Simulation summary

Formula & Symmetry & System & Method & Remark & Result \\
\hline
IrRh2Zn & I4/mmm & (100) surface plane, 3.8 Å film & optPBE-vdW & - & workfunction 5.1 eV \\
AgCd2AlSe4 & I-42m & (100) surface, 6.0 Å film & r2SCAN+D3(BJ)-ATM & - & electron affinity (EA) 4.4 eV \\
In5GaP3As3 & Pmm2 & Ga(i) (q = 0) defect, 24-atom cell, from the pure elements & hybrid DFT (HSE06) & doubtful: it includes the strain energy of another functional's geometry & defect formation enthalpy ΔHf 2.9 eV \\
CsMnO6At & P312 & V(O) (q = 0) defect, 27-atom cell & BEEF-vdW & - & calculated maximum bandgap in the neighbourhood of the Fermi energy 0.565 eV; calculated HOMO-LUMO gap 0.565 eV \\
GdFeO3-type LaTiO3 & - & Br(O) defect (4-fold site), 1 in 24 & DFT (PBEsol) & - & electronic DOS in a window of about ±0.4 eV centered on the Fermi energy 0.485 states/eV per atom \\
Ni6Zn2C & P4/mmm & O(i) (q = 0) defect, 36-atom cell, from the pure elements & hybrid DFT (HSE06) & doubtful: it includes the strain energy of another functional's geometry & defect formation enthalpy ΔHf 0.5 eV \\
Pd3AuBi2Sb6 & R-3 & (0001) surface plane, 3.7 Å film & DFT (PBEsol) & - & workfunction 4.2 eV \\
Sr2SiS4 & Ama2 & neutral S vacancy (5-fold site), 28-atom cell, from the pure elements & DFT (LDA) & doubtful: it includes the strain energy of another functional's geometry & defect formation enthalpy ΔHf 3.7 eV \\
4H-PbI2 & - & two-dimensional crystal, 2 layers & PBEsol+D3 & - & ionization potential (IP) 6.1 eV \\
isokite (CaMgPO4F) & - & V(Mg) (q = 0) defect, 48-atom cell & DFT (r2SCAN) & - & M_tot per cell 2 μ_B; maximum spin magnetic moment on a single atom 0.319 μ_B \\
Sc8Ag4ZnCd3 & Fmm2 & - & PET-OMat-S (machine-learned potential) & - & S-wave velocity of the polycrystalline material 2.288 km/s; ΘD (elastic) 276.8 K \\
HfZrSi2C4 & P3m1 & - & hybrid DFT (HSE06) & - & strong optical absorption onset E_onset at 10 μm⁻¹ 1.578 eV; reflectance at 589 nm 36.21 %; refractive index at a wavelength of 589 nm 3.379; extinction coefficient k at 589 nm 1.419; refractive index at a wavelength of 193 nm 2.789; extinction coefficient k at 193 nm 2.040 \\